Calculated properties

formula & space group & system & functional & remark & result \\
\hline
GaPdCa$_{4}$ & C2/c, no. 15 & - & DFT-r2SCAN & - & mean Bader charge (Ca) 1.21 e; mean Bader charge (Pd) -2.09 e; mean Bader charge (Ga) -2.77 e \\
ZrPuAcO$_{6}$ & P$\bar{3}$1c, no. 163 & - & DFT-r2SCAN & - & magnetic moment 0.00 μB per atom \\
ZnCu$_{6}$Pt$_{5}$ & Immm, no. 71 & - & DFT-r2SCAN & - & colour CIELAB (L*) 83; colour CIELAB (a*) -1; colour CIELAB (b*) 3; colour CIELAB (C*) 3 \\
SnBeAg$_{2}$Se$_{4}$ & I$\bar{4}$, no. 82 & 119Sn Mössbauer spectroscopy & r2SCAN+rVV10 & - & isomer shift against CaSnO3 or SnO2 (Sn) 1.71 mm/s; quadrupole splitting (Sn) 0.08 mm/s; field gradient Vzz (Sn) -1.00 ×10²¹ V/m²; field gradient's asymmetry (Sn) 0.00 \\
thallium monoiodide (TlI) & Cmcm, no. 63 & - & r2SCAN+rVV10 & - & electrons per atom (filled shells, Tl 6s) 1.9; band centre from the valence band top (filled shells, Tl 6s) -4.11 eV; electrons per atom (filled shells, Tl 6p) 1.0; electrons per atom (filled shells, I 5p) 5.2; band centre from the valence band top (filled shells, I 5p) -1.44 eV \\
In$_{6}$Cu$_{6}$Sc & Immm, no. 71 & - & DFT-r2SCAN & - & volume 17.0 Å³ per atom \\
Rh$_{5}$NiTa$_{2}$ & Pbam, no. 55 & - & DFT-r2SCAN & - & states at Fermi level with spin-orbit coupling 0.65 per eV per atom; cohesive energy with spin-orbit coupling 6.33 eV/atom \\
CrCuCsTeSe$_{2}$ & P2$_{1}$/m, no. 11 & - & r2SCAN+rVV10 & - & states at the Fermi level per eV per atom of its element (Cu 3d) 0.27; states at the Fermi level per eV per atom of its element (Cr 3d) 0.20; states at the Fermi level per eV per atom of its element (Te 5s) 0.009; states at the Fermi level per eV per atom of its element (Te 5p) 0.60; states at the Fermi level per eV per atom of its element (Se 4p) 0.22 \\
Cr$_{4}$Mn$_{3}$CeO$_{12}$ & Im$\bar{3}$, no. 204 & - & r2SCAN+U & - & bulk over shear modulus 1.91; longitudinal sound speed 8.04 km/s; transverse sound speed 4.46 km/s; mean sound speed 4.97 km/s; Debye temperature 683 K; minimum lattice thermal conductivity 2.0 W/(m K) \\
Heusler InAu$_{2}$Sm & - & - & DFT-r2SCAN & - & elastic constant (C11) 118 GPa; elastic constant (C12) 87.3 GPa; elastic constant (C44) 27.2 GPa \\
Bi$_{2}$InMg$_{9}$ & P4/mmm, no. 123 & - & DFT-r2SCAN & metallic, and in good metals electrons carry most of the heat & bulk over shear modulus 2.12; longitudinal sound speed 3.99 km/s; transverse sound speed 2.15 km/s; mean sound speed 2.40 km/s; Debye temperature 250 K; minimum lattice thermal conductivity 0.57 W/(m K) \\
Hf2Pd2Cu2InGa & P-4m2 & - & DFT-r2SCAN & - & mean Bader basin volume (Hf) 13.6 Å³; mean Bader basin volume (Pd) 19.6 Å³; mean Bader basin volume (Cu) 14.8 Å³; mean Bader basin volume (In) 17.9 Å³; mean Bader basin volume (Ga) 14.9 Å³ \\
AuPdK$_{5}$O$_{2}$ & P4/mmm, no. 123 & - & r2SCAN+rVV10 & - & mean Bader charge (K) 0.77 e; mean Bader charge (Pd) -0.34 e; mean Bader charge (Au) -0.87 e; mean Bader charge (O) -1.32 e \\
C2H7N5O4 & P21/c & - & r2SCAN+rVV10 & - & hole mass (along a) 5.3 m_e; hole mass (normal to the ab plane) 38 m_e \\
FeC$_{3}$O$_{3}$S & P$\bar{1}$, no. 2 & - & r2SCAN+rVV10 & - & calculated least direct gap 2.76 eV \\
AlCuPt & Fdd2, no. 43 & - & DFT-r2SCAN & - & absorption of a small sphere in water (400 to 700 nm) 18 μm²/μm³; absorption of a small sphere in water (700 to 1350 nm) 5.0 μm²/μm³ \\
SrCsPSe$_{4}$ & P2$_{1}$/m, no. 11 & - & r2SCAN+rVV10 & - & energy above hull 0.0 meV/atom; cohesive energy 3.66 eV/atom; density 4.27 g/cm³ \\
Li$_{2}$AtBr & P3m1, no. 156 & - & DFT-HSE06 & - & calculated least direct gap 4.10 eV; calculated band gap with spin-orbit coupling 3.11 eV; calculated least direct gap with spin-orbit coupling 3.11 eV \\
Pd$_{3}$LaGe$_{2}$ & P6$_{3}$/mmc, no. 194 & - & DFT-r2SCAN & - & nearest neighbours (Pd–Ge) 2.52 Å; nearest neighbours (Pd–Pd) 2.76 Å; nearest neighbours (La–Ge) 3.20 Å \\
Cu$_{2}$Si$_{2}$AsP$_{3}$ & C2, no. 5 & - & DFT-r2SCAN & - & mean Bader charge (Cu) 0.29 e; mean Bader charge (Si) 1.80 e; mean Bader charge (As) -0.68 e; mean Bader charge (P) -1.17 e \\
UK$_{2}$Br$_{5}$ & Pnma, no. 62 & - & r2SCAN+U & - & calculated band gap 2.33 eV \\
YCa$_{2}$Ba & P4/mmm, no. 123 & - & DFT-r2SCAN & - & density 2.85 g/cm³ \\
K6Pb2O5 & P-1 & - & DFT-r2SCAN & - & electron effective mass 1.30 electron masses \\
Ni$_{2}$MnHf$_{8}$ & C2/m, no. 12 & - & DFT-r2SCAN & - & calculated band gap 0.00 eV \\